compound  symmetry  theory  density ρ [g/cc]  signed distance to the hull of all other phases (positive above) [meV atom⁻¹]  cohesive energy (E_coh) [eV per atom]  DOS(E_F) [per eV per atom]
Hf4PdAg  #123  DFT (r2SCAN)  12.93  2  5.71  0.60